Computed values

| crystal | space group | theory | remark | result |
|---|---|---|---|---|
| NaO8 | R-3m | r²SCAN | - | saturation magnetization 0.26 T; spin polarization ratio at the Fermi level -100 % |
| Dy3Se4 | I-43d | r²SCAN | - | Im ε_inter at ħω = 0.5 eV 15; Im ε_inter at ħω = 0.75 eV 3.4; Im ε_inter at ħω = 1 eV 7.3; Im ε_inter at ħω = 1.25 eV 5.5; Im ε_inter at ħω = 1.5 eV 2.3; Im ε_inter at ħω = 2 eV 3.6 |
| Al3NiSi2Ti3 | P-62m | r²SCAN | metallic, and in good metals electrons carry most of the heat | Pugh ratio (K/G) 1.77; speed of longitudinal sound waves 7.60 km s⁻¹; transverse speed of sound 4.31 km s⁻¹; Debye sound velocity v_D 4.79 km s⁻¹; θ_D 585 K; minimum lattice contribution to the thermal conductivity 1.5 W m⁻¹ K⁻¹ |
| DyTmCu2O4 | P-3m1 | r2SCAN shifted to the HSE06 gap | - | long-wavelength index of refraction 2.06; electronic dielectric constant 4.26; index of refraction at 589 nm 2.15; optical anisotropy Δn in the long-wavelength limit 0.150; optical birefringence at 589 nm 0.192; constringence 17 |
| BaGe4Pd6 | P-6m2 | r²SCAN | - | R(450 nm) 47 %; R(550 nm) 47 %; R(633 nm) 48 %; R(650 nm) 49 % |
| MoO6Sr2W | P2_1/c | r2SCAN+U | - | modulus of rigidity 73.7 GPa; modulus of elasticity in tension 193 GPa; Poisson's ratio (μ) 0.31; crystallographic density D_x 7.05 g/cc; bulk modulus B 171 GPa; universal anisotropy 0.51 |
| FeP2RuY | I-4m2 | r²SCAN | - | theoretical electronic band gap 0.00 eV |
| Ba7Ca2Cr2Mn3O20 | C2/m | r2SCAN+U | - | EFG V_zz (Ca) -0.52 ×10²¹ V/m²; electric field gradient asymmetry η at the calcium nucleus 0.20; abs(C_Q) for Ca 0.514 MHz; maximum calcium nuclear quadrupole resonance (NQR) frequency 0.110 MHz; EFG V_zz (Cr) 9.55 ×10²¹ V/m²; electric field gradient asymmetry η at the chromium nucleus 0.08 |